With PBEsol, we obtain for alpha-gallia in R-3c an energy relative to the C2/m structure of 6.84 meV/atom.